Computed values

| Crystal | Space group | Theory | Result |
|---|---|---|---|
| Ba5Sb2 | C2/c | HSE06 hybrid DFT | theoretical band gap 0.17 eV |
| Pt3RhSb4 | P2/m | r2SCAN meta-GGA | states at the Fermi level per eV per atom of its element (Rh 4d) 0.50; states at the Fermi level per eV per atom of its element (Pt 5d) 0.28; states at the Fermi level per eV per atom of its element (Sb 5s) 0.084; states at the Fermi level per eV per atom of its element (Sb 5p) 0.35 |